DFT results

Task: estimate the PBE0-D3(BJ)//ωB97X-D3(BJ) result for gas-phase dissociative attachment (e + TiH3(SH) → SH + TiH3⁻) (remark: not checked against measurements).
Answer: thermochemical threshold energy at 0 K 2.02 eV

Task: estimate the PBE0-D3(BJ)//ωB97X-D3(BJ) result for gas-phase dissociative attachment (e + Ni(CO)3(N2) → CO + Ni(CO)2(N2)⁻) (remark: not checked against measurements; the double hybrid and the other functionals disagree).
Answer: thermochemical threshold energy at 0 K 0.13 eV

Task: estimate the PBE0-D3(BJ)//ωB97X-D3(BJ) result for the gas-phase reaction e + AsO2Cl → AsO2 + Cl⁺ + 2e (remark: not checked against measurements).
Answer: thermochemical threshold energy at 0 K 15.59 eV

Q: What does PBE0-D3(BJ)//ωB97X-D3(BJ) give for electron-impact ion-pair formation from gas-phase COS giving CS⁺ and O⁻ (remark: not checked against measurements)?
A: The thermochemical threshold energy at 0 K is 17.13 eV.

Task: estimate the ωB97M-V//ωB97X-D3(BJ) result for the gas-phase dissociative electron attachment e⁻ + AlMe2(NEt2) → AlMe(NEt2)⁻ + CH3 (remark: not checked against measurements).
Answer: thermochemical threshold energy at 0 K 2.60 eV

Q: What does B2GP-PLYP-D3(BJ)//ωB97X-D3(BJ) give for the gas-phase ion-pair formation e⁻ + GeMeF2 → GeF2⁻ + CH3⁺ + e⁻ (remark: not checked against measurements)?
A: The thermochemical threshold energy at 0 K is 10.04 eV.

Task: estimate the CCSD(T)//ωB97X-D3(BJ) result for the gas-phase dissociative ionization e⁻ + AlMe(NEtMe) → AlMe⁺ + NEtMe + 2 e⁻ (remark: not checked against measurements).
Answer: thermochemical threshold energy at 0 K 10.22 eV

Task: estimate the r2SCAN-D4//ωB97X-D3(BJ) result for the gas-phase dissociative electron attachment e⁻ + GaMeBr2 → GaBr2 + CH3⁻ (remark: not checked against measurements).
Answer: thermochemical threshold energy at 0 K 2.99 eV

Task: estimate the B2GP-PLYP-D3(BJ)//ωB97X-D3(BJ) result for the gas-phase dissociative ionization e⁻ + AlMe(PH3) → AlMe⁺ + PH3 + 2 e⁻ (remark: not checked against measurements).
Answer: thermochemical threshold energy at 0 K 7.80 eV

Q: What does ωB97M-V//ωB97X-D3(BJ) give for the gas-phase dissociative electron attachment e⁻ + HfF4(NHMe2) → HfF3(NHMe2) + F⁻ (remark: not checked against measurements)?
A: The thermochemical threshold energy at 0 K is 3.73 eV.

Task: estimate the ωB97M-V//ωB97X-D3(BJ) result for the gas-phase reaction e + SiFBrI2 → SiFI2 + Br⁺ + 2e (remark: not checked against measurements).
Answer: thermochemical threshold energy at 0 K 15.49 eV

Q: What does ωB97M-V//ωB97X-D3(BJ) give for the gas-phase dissociative ionization e⁻ + SiF3(NEtMe) → SiF3⁺ + NEtMe + 2 e⁻ (remark: not checked against measurements)?
A: The thermochemical threshold energy at 0 K is 13.57 eV.

Task: estimate the ωB97M-V//ωB97X-D3(BJ) result for the gas-phase dissociative ionization e⁻ + BCl2(NSi2H6) → BCl2 + NSi2H6⁺ (rearranged) + 2 e⁻ (remark: not checked against measurements).
Answer: thermochemical threshold energy at 0 K 11.64 eV

Task: estimate the PBE0-D3(BJ)//ωB97X-D3(BJ) result for the gas-phase electron-impact dissociative ionization e + GeCl2(NH2)2 → GeCl(NH2)2⁺ + Cl + 2e (remark: not checked against measurements).
Answer: thermochemical threshold energy at 0 K 10.91 eV

Task: estimate the r2SCAN-D4//ωB97X-D3(BJ) result for the gas-phase dissociative ionization e⁻ + SnMe3(NEt2) → SnMe2(NEt2) + CH3⁺ + 2 e⁻ (remark: not checked against measurements).
Answer: thermochemical threshold energy at 0 K 12.63 eV

Q: What does r2SCAN-D4//ωB97X-D3(BJ) give for the reaction Ga(SiH3)2(g) + e⁻ → Ga(SiH3)⁺(g) + SiH3(g) + 2e⁻ (remark: not checked against measurements)?
A: The thermochemical threshold energy at 0 K is 8.90 eV.

Q: What does PBE0-D3(BJ)//ωB97X-D3(BJ) give for the gas-phase dissociative electron attachment e⁻ + CuCl(vtms) → Cu(vtms) + Cl⁻ (vtms: vinyltrimethylsilane) (remark: not checked against measurements)?
A: The thermochemical threshold energy at 0 K is 1.58 eV.

Task: estimate the PBE0-D3(BJ)//ωB97X-D3(BJ) result for the gas-phase ion-pair formation e⁻ + TeMe(NCO) → TeMe⁺ + NCO⁻ + e⁻ (remark: not checked against measurements).
Answer: thermochemical threshold energy at 0 K 7.48 eV

Task: estimate the B2GP-PLYP-D3(BJ)//ωB97X-D3(BJ) result for the gas-phase electron-impact dissociative ionization e + CHF2CF2CHF2 → CHF2CFCHF2⁺ + F + 2e (parent molecule: 1,1,2,2,3,3-hexafluoropropane) (remark: this method's mean absolute error is over its lab check's limit).
Answer: thermochemical threshold energy at 0 K 14.34 eV

Task: estimate the B2GP-PLYP-D3(BJ)//ωB97X-D3(BJ) result for the gas-phase dissociative ionization e⁻ + InMe(OH2) → In(OH2) + CH3⁺ + 2 e⁻ (remark: not checked against measurements).
Answer: thermochemical threshold energy at 0 K 12.04 eV

Q: What does PBE0-D3(BJ)//ωB97X-D3(BJ) give for the gas-phase dissociative ionization e⁻ + MoCl3(NEtMe) → MoCl3 + NEtMe⁺ (rearranged) + 2 e⁻ (remark: not checked against measurements)?
A: The thermochemical threshold energy at 0 K is 8.11 eV.

Q: What does CCSD(T)//ωB97X-D3(BJ) give for the gas-phase dissociative electron attachment e⁻ + ZrCl(OMe)2 → ZrCl(OMe) + OCH3⁻ (remark: not checked against measurements; a ground state's spin is unsure)?
A: The thermochemical threshold energy at 0 K is 3.82 eV.

Q: What does ωB97M-V//ωB97X-D3(BJ) give for the gas-phase dissociative electron attachment e⁻ + PH(tBu) → P(tBu)⁻ + H (remark: not checked against measurements)?
A: The thermochemical threshold energy at 0 K is 2.41 eV.

Task: estimate the CCSD(T)//ωB97X-D3(BJ) result for the gas-phase DEA reaction Ti(O)H + e⁻ → TiH + O⁻ (remark: not checked against measurements; some of this molecule's thresholds have a large triples correction).
Answer: thermochemical threshold energy at 0 K 5.86 eV